First-principles data

Within r2SCAN on r2SCAN+rVV10 geometries, a surface Ir atom (bonded to 9 Ir, and to Cl of the adsorbate; 1.2 Å below the adsorbate-free surface's top heavy atom; one of 2 alike) beside intact adsorbed WOCl4 on Ir(111), with a quarter layer of O in fcc hollows (2×2) (coverage 0.98 per nm²) (remark: partly dissociated, with a bond stretched by over 18%; at best metastable, as a reacted form is lower; a bond of the surface opens) is found to have an Ir Bader charge (ground state) of 0.12 e, a Bader charge of Ir with the core hole (hole charge included) of -0.05 e and a peak-to-peak variation of the initial-state iridium 4f7/2 shift among like atoms of 0.18 eV.